Simulation summary

Q: What does DFT (r2SCAN) give for a neutral missing lead atom in AgBr₃Pb (Pm, No. 6) (35-atom cell, from the pure elements)?
A: The defect formation enthalpy ΔH_f is 3.64 eV.

Task: estimate the SevenNet-l3i5+D3(BJ) (machine-learned potential) result for a neutral missing oxygen atom (next to 4 Cd and 2 Mg) in CdMgO₂ (Pmmn, No. 59) (32-atom cell, from the pure elements).
Answer: defect formation enthalpy ΔH_f 3.43 eV

Task: estimate the DFT (PBEsol) result for a neutral Hf vacancy (3-fold site) in Hf2Ti6C5 (Cm) (26-atom cell, from the pure elements).
Answer: defect formation enthalpy ΔH_f 4.59 eV

Task: estimate the DFT (PBEsol) result for neutral antisite platinum on the tin sublattice in CoPt₉Sn₂ (P4/mmm, No. 123) (24-atom cell, from the pure elements) (remark: not the ground state).
Answer: defect formation enthalpy ΔH_f 1.68 eV

Task: estimate the DFT (LDA) result for a neutral Ag vacancy (next to 7 Ag, 1 Ga and 4 Sn) in Ag4GaSn (C2/m) (24-atom cell, from the pure elements) (remark: doubtful: it includes the strain energy of another functional's geometry).
Answer: defect formation enthalpy ΔH_f 0.60 eV

Task: estimate the vdW-DF3-opt1 result for a neutral Hf vacancy (site 4 of 4) in Hf4CN3 (C2/m) (48-atom cell, from the pure elements) (remark: doubtful: it includes the strain energy of another functional's geometry).
Answer: defect formation enthalpy ΔH_f 5.54 eV

Q: What does DFT (r2SCAN) give for a neutral missing platinum atom in Fe₃Pt (Pm3̄n, No. 223) (32-atom cell, Fe-rich)?
A: The defect formation enthalpy ΔH_f is 3.02 eV.

Q: What does PBEsol+D3(BJ) give for a neutral Si-on-Ge antisite in GeSiC (P-3m1) (24-atom cell, from the pure elements) (remark: doubtful: it includes the strain energy of another functional's geometry)?
A: The defect formation enthalpy ΔH_f is -0.40 eV.

Q: What does vdW-DF2 give for a neutral Zn vacancy (site 1 of 3) in Zr4NbZn5 (P4/mmm) (40-atom cell, from the pure elements) (remark: doubtful: it includes the strain energy of another functional's geometry)?
A: The defect formation enthalpy ΔH_f is 1.07 eV.

Task: estimate the PET-OMAD-S (machine-learned potential) result for a neutral missing nitrogen atom (site 1 of 3) in N₆TiZr₅ (P3̄m1, No. 164) (36-atom cell, from the pure elements).
Answer: defect formation enthalpy ΔH_f 3.16 eV

Q: What does hybrid DFT (HSE06) give for a neutral native tin interstitial in Ge₃Sn (R3m, No. 160) (32-atom cell, Ge-rich) (remark: doubtful: it includes the strain energy of another functional's geometry)?
A: The defect formation enthalpy ΔH_f is 2.89 eV.

Task: estimate the r²SCAN+rVV10 result for a neutral missing oxygen atom (next to 1 Bi and 3 Pb) in BiFO₂Pb (P2₁/m, No. 11) (30-atom cell, from the pure elements).
Answer: defect formation enthalpy ΔH_f 3.95 eV

Q: What does DFT (r2SCAN) give for neutral antisite scandium on the germanium sublattice in FeGe₂In₃Sc₃ (P31m, No. 157) (27-atom cell, from the pure elements)?
A: The defect formation enthalpy ΔH_f is 3.46 eV.

Task: estimate the hybrid DFT (HSE06) result for a neutral missing palladium atom in LiPd₂ (Fd3̄m, No. 227) (24-atom cell, Li-rich) (remark: doubtful: it includes the strain energy of another functional's geometry).
Answer: defect formation enthalpy ΔH_f 0.53 eV

Q: What does BEEF-vdW give for a neutral missing gold atom (site 2 of 3) in Au₅In (P2/m, No. 10) (36-atom cell, Au-rich) (remark: doubtful: it includes the strain energy of another functional's geometry)?
A: The defect formation enthalpy ΔH_f is -0.05 eV.

Q: What does SOGGA give for a neutral missing zinc atom in MnNi₂Zn (Fm3̄m, No. 225) (32-atom cell, from the pure elements) (remark: doubtful: it includes the strain energy of another functional's geometry)?
A: The defect formation enthalpy ΔH_f is 2.63 eV.

Q: What does TM give for a neutral missing sulfur atom (6-fold site) in Nb₆S₈Sn (P3̄, No. 147) (30-atom cell, from the pure elements) (remark: doubtful: it includes the strain energy of another functional's geometry)?
A: The defect formation enthalpy ΔH_f is 3.36 eV.

Q: What does r²SCAN+D3(BJ)-ATM give for neutral antisite sulfur on the arsenic sublattice in AsKS₃ (P2₁, No. 4) (30-atom cell, from the pure elements)?
A: The defect formation enthalpy ΔH_f is 1.16 eV.

Task: estimate the hybrid DFT (HSE06) result for a neutral missing chromium atom in CrRhTi₂ (P4/mmm, No. 123) (32-atom cell, from the pure elements) (remark: doubtful: it includes the strain energy of another functional's geometry).
Answer: defect formation enthalpy ΔH_f 1.08 eV

Q: What does MACE-MPA-0 (machine-learned potential) give for neutral antisite gold on the palladium sublattice (next to 2 Au and 10 Pd) in Au₂Pd₇ (P3̄1m, No. 162) (27-atom cell, Au-rich)?
A: The defect formation enthalpy ΔH_f is -0.20 eV.

Task: estimate the hybrid DFT (HSE06) result for a neutral native oxygen interstitial in FeMg₂O₄ (Fddd, No. 70) (28-atom cell, from the pure elements) (remark: doubtful: it includes the strain energy of another functional's geometry).
Answer: defect formation enthalpy ΔH_f 1.32 eV

Task: estimate the BEEF-vdW result for neutral antisite gallium on the gold sublattice (5-fold site) in Au₃Ba₂Ga₄In (P4̄m2, No. 115) (30-atom cell, from the pure elements) (remark: doubtful: it includes the strain energy of another functional's geometry).
Answer: defect formation enthalpy ΔH_f 0.23 eV

Q: What does WC give for neutral fluorine in an interstitial position in Ge₉Si₂Sn (P4̄m2, No. 115) (48-atom cell, from the pure elements) (remark: doubtful: it includes the strain energy of another functional's geometry)?
A: The defect formation enthalpy ΔH_f is -2.06 eV.

Task: estimate the DFT (r2SCAN) result for neutral oxygen in an interstitial position in Au₄Cu₂Sr₃ (C2/m, No. 12) (27-atom cell, from the pure elements).
Answer: defect formation enthalpy ΔH_f -3.01 eV